Computed values

According to PBE+D3(BJ), a neutral vacancy on the S sublattice (VS) (next to 3 W) in ordered W0.5Mo0.5S2 [P-6m2] (vs. pure elements, 24 atoms/cell) has a formation energy of 3.44 eV.

At the PBE level, the CSi2 (110) surface [Imma] (6.4 Å thick layer) (remark: doubtful: it includes the strain energy of another functional's geometry) shows a surface energy σ of 1.15 J/m2.

According to r2SCAN, ClHLi2 [R-3m] has an elastic constant C33 of 67.16 GPa and an elastic constant C44 of 20.55 GPa.

At the r2SCAN level, the (11-20) surface of TiNbInC [P-6m2] (7.9 Å film) (remark: doubtful: it includes the strain energy of another functional's geometry) shows a surface energy σ of 2.29 J/m2.

At the r²SCAN+rVV10 level, Co3IrMn4Si4 [Pm] (remark: doubtful: it includes the strain energy of another functional's geometry) shows a mixing enthalpy with respect to Pnma MnCoSi and Pnma MnIrSi of 9.570 meV atom⁻¹.

At the r²SCAN+D3(BJ) level, Bi incorporated on the Si sublattice (BiSi) (site 2 of 3) in ordered Sn1.5Si1.5N4 [Pm] (substitution level 1/6) (remark: doubtful) shows a calculated maximum bandgap in the neighbourhood of the Fermi energy of 0.248 eV.

According to HSE06@PBE, the BiLi2NbO6 (11-20) surface [R-3] (10.3 Å thick layer) has a calculated minimum vertical band gap of 2.604 eV.

Experimentally, GeO2 (phase not stated) has a formation enthalpy of -580 kJ/mol (298 K). At the PBE level, α-cristobalite GeO2 shows an E_form of -1.60 eV/atom.